Computed values

With PBEsol on r2SCAN geometries, we obtain for F on O's site (2.1 Å into the amorphous HfO2 from the electrode's outer plane; nearest its centre are F at 0.0 Å, Hf at 2.0 Å and Hf at 2.2 Å) in a stack of amorphous HfO2/amorphous SiO2 stack sandwiched between TiN(001) electrodes with 1.7 additional oxygen atoms/nm² (remark: atoms' shifts narrowly missed their lab check; one small model of the interface; the stack has a lower, rebuilt form) an initial-state Ti 2p binding-energy shift caused by the defect (mean over 2 atoms 3.5 Å from the defect's centre) of -0.01 eV.
Calculations on interstitial O (2.6 Å into the electrode from the electrode's outer plane that the polarization points towards; nearest its centre are O at 0.0 Å, Ti at 1.9 Å and Ti at 1.9 Å) in a stack of orthorhombic-phase Hf0.5Zr0.5O2 with TiN(111) top and bottom electrodes with PBEsol on r2SCAN geometries (remark: atoms' shifts narrowly missed their lab check; one small model of the interface; a lower structure may be missing; the stack's own moments are left out) yield an initial-state Ti 2p binding-energy shift caused by the defect (one atom 3.2 Å from the defect's centre) of 0.00 eV, an initial-state Ti 2p binding-energy shift caused by the defect (one atom 3.3 Å from the defect's centre) of -0.20 eV, an initial-state N 1s binding-energy shift caused by the defect (mean over 2 atoms 3.3 Å from the defect's centre) of 0.06 eV, an initial-state Ti 2p binding-energy shift caused by the defect (one atom 3.4 Å from the defect's centre) of -0.11 eV and an initial-state N 1s binding-energy shift caused by the defect (mean over 3 atoms 3.4 Å from the defect's centre) of 0.02 eV.